First-principles data

- tetragonal Sc4Hf4BiAs3 (I4mm, no. 107): PBEsol density of states within about 0.4 eV of the Fermi level 0.772 states/eV per atom, energy of mixing from ScHfBi and ScHfAs in the P4/nmm structure 30.74 meV/atom